DFT results

Calculations on Al substituting for Ge (site 3 of 3) in SnGe3 (R-3m) (16.7% Al) with revTPSS yield an electronic DOS in a window of about ±0.4 eV centered on the Fermi energy of 0.204 states/eV per atom.
With rVV10, we obtain for triclinic NiV2F12 (P-1) (remark: doubtful) an effective mass of electrons of 6.18 m_0.